First-principles data

tetragonal MoWS₆ (space group P4/n) | HSE06 | calculated energy gap: 1.89 eV
FrCs3Pt2H4 (space group Amm2) | PET-MAD-S 1.6 (machine-learned potential) | volume per atom: 27.0 A^3/atom
CrMn2Ru (space group Fm-3m) | MACE-MPA-0 (machine-learned potential) | bulk modulus K: 156 GPa
trigonal GaAlNP (space group P3m1), at a pressure of 1.5 GPa | HSE06 | calculated energy gap: 0.00 eV
orthorhombic Ti₅W (space group Cmmm) | PET-OMat-S (machine-learned potential) | volume per atom: 17.0 A^3/atom
orthorhombic Mo₃Ni (space group Cmmm) | AM05 | calculated energy gap: 0.00 eV
cubic CuInAl₄O₈ (space group F4̄3m) | r2SCAN (remark: doubtful: the gap is so narrow that the bands may be inverted) | direction-averaged hole mass mh (harmonic mean): 6.093 m0
Be3Mg3S5Te (space group P3m1) | r2SCAN0 | volume per atom: 19.6 A^3/atom
ZrPtNi4 (space group F-43m), at 5 GPa | r2SCAN | N(E) within ~0.2 eV of EF: 0.917 states/eV per atom
cubic LiAg₃ZrSe₄ (space group P4̄3m) | HSE06 | volume per atom: 26.8 A^3/atom
GeSi5C6 (space group P31m) | AFQMC | cohesive energy (E_coh): 6.327 eV per atom
cubic MnRh₂Ti (space group Fm3̄m), in the unit cell of MnRh₂Ga | HSE06 | N(E) within ~0.2 eV of EF: 0.184 states/eV per atom | spin polarization around the Fermi energy: 63.59 % | maximum atom-resolved spin moment: 4.245 μ_B
PbSn4SeTe4 (space group I4mm) | HISS | calculated minimum direct band gap: 0.478 eV
orthorhombic WRuIrCo (space group Pmmm) | PBEsol (remark: without LO-TO splitting) | highest-frequency Γ mode without LO–TO splitting: 219 cm⁻¹
SnSi3 (space group P-3m1), +3% uniaxial strain along [0001] | PBEsol (remark: without LO-TO splitting) | highest-frequency Γ mode without LO–TO splitting: 446 cm⁻¹
ScInAl2N4 (space group P-4m2) | TASK | CBM effective mass: 0.33 m0